| crystal | system | functional | remark | result |
|---|---|---|---|---|
| TiN (100), bare | reaction Ru(EtCp)2 → C14H17Ru* + H* (by C-H scission, on the surface's metal atoms; Ru(EtCp)2 = bis(ethylcyclopentadienyl)ruthenium) at a full inhibitor layer of diethyl disulfide (bound by Et2S2 → 2 C2H5S*; 2.8 per nm²), surface cell area 1.78 nm², p = 10 Pa | transition-state theory on r2SCAN+rVV10 | not checked against measurements; from a constrained structure, not a true saddle; its electronic state is in doubt; with estimated vibrations | Arrhenius activation energy of the surface reaction starting from the adsorbed state at 250 °C 2.64 eV; log10 of the prefactor of the reaction from the adsorbed state in s⁻¹ at 250 °C 13.5; log10 of the rate constant from the adsorbed state in s⁻¹ at 250 °C -12.0; log10 of the reaction probability per surface collision at 250 °C -25.0 |
| clean Cu(111) | reaction Mn(EtCp)2 → C14H17Mn* + H* (by C-H scission; Mn(EtCp)2 = bis(ethylcyclopentadienyl)manganese), 0.88 nm² supercell | optB88-vdW//r2SCAN+rVV10 | not checked against measurements; the gas's spin state is unsure | energy of the adsorbed products relative to the separated reactants -1.89 eV |